Crystal; Space group; Method; Field gradient Vzz (Ir) [×10²¹ V/m²]; Field gradient's asymmetry (Ir); Quadrupole coupling size (Ir) [MHz]; Highest NQR line (Ir) [MHz]
FeNiIrZn; I-4m2; r2SCAN meta-GGA; 7.88; 0.00; 156; 77.8